compound, space group, system, method, calculated band gap [eV]
Al3ScTe6, R3, -, SCAN+rVV10, 0.45
Ni4Pt3Co2, C2/m, "(001) facet, slab thickness = 11.1 Å", HISS, 0.00